TiAsO4F [C2/m], on the lattice of HfAsO4F by vdW-DF2 -> calculated Eg 2.7 eV
B2PN [Cmm2], Pmm2 order with 67% unlike pairs by r²SCAN+rVV10 -> calculated Eg 1.0 eV